Calculations on YScAlN₃ (P3m1) (+1% biaxial strain in the (0001) plane) with MACE-MPA-0 (machine-learned potential) yield an elastic strain energy of 3.004 meV/atom and a mean in-plane stress (negative in compression) of 4.098 GPa. With GFN1-xTB (tight binding), we obtain for ordered Sn₀.₁₂₅Ge₀.₁₂₅Si₀.₇₅ (Amm2) (+1.6% uniaxial strain along [010], other dimensions held) an elastic strain energy of 2.483 meV/atom and a stress along the uniaxial loading direction (positive for tension) of 2.107 GPa. With PET-OMat-S+D3(BJ) (machine-learned potential), we obtain for Hf3ZrO8 (P-4m2) (+0.5% uniaxial strain along [100]) an elastic strain energy of 0.200 meV/atom and a stress along the uniaxial loading direction (positive for tension) of 1.185 GPa. With GGA-PBEsol, we obtain for ordered Ga₀.₇₅Al₀.₂₅P₀.₇₅Sb₀.₂₅ (P3m1) (-1.5% biaxial strain in the (10-10) plane) an elastic strain energy of 4.601 meV/atom and a mean in-plane stress (negative in compression) of -2.302 GPa. With GGA-PBEsol, we obtain for TaWGe₂Si₂ (C2/m) (+3% biaxial strain in the (010) plane) an elastic strain energy of 26.13 meV/atom and a mean in-plane stress (negative in compression) of 9.371 GPa. With rev-vdW-DF2, we obtain for β-SnSe (Cmcm) (+2% biaxial strain in the (010) plane) an elastic strain energy of 7.651 meV/atom and a mean in-plane stress (negative in compression) of 2.218 GPa. Calculations on cubic SrCoO₃ (-2.4% biaxial strain in the (001) plane) with PET-OMat-S (machine-learned potential) yield an elastic strain energy of 6.320 meV/atom and a mean in-plane stress (negative in compression) of -4.156 GPa. Calculations on MgZn₅O₆ (C222) (+1.5% uniaxial strain along [001]) with rigid-ion Morse (force field) yield an elastic strain energy of 0.377 meV/atom and a stress along the uniaxial loading direction (positive for tension) of 0.706 GPa. Calculations on ordered Si₀.₆₂₅Ge₀.₃₇₅ (P-43m) (-1.5% uniaxial strain along [110]) with SevenNet-0 (machine-learned potential) yield an elastic strain energy of 1.467 meV/atom and a stress along the uniaxial loading direction (positive for tension) of -1.458 GPa. Calculations on zinc-blende InP (F-43m) (-1.5% biaxial strain in the (001) plane) with RPBE yield an elastic strain energy of 3.255 meV/atom and a mean in-plane stress (negative in compression) of -1.284 GPa. Calculations on ordered CdS₀.₅Se₀.₅ (P3m1) (-1.5% uniaxial strain along [0001]) with PET-OMAD-S (machine-learned potential) yield an elastic strain energy of 1.185 meV/atom and a stress along the uniaxial loading direction (positive for tension) of -0.924 GPa. With PET-OMat-S (machine-learned potential), we obtain for ordered MnSe₀.₅Te₀.₅ (Cm) (+2% biaxial strain in the (010) plane) (remark: doubtful) an elastic strain energy of 4.488 meV/atom and a mean in-plane stress (negative in compression) of 1.170 GPa.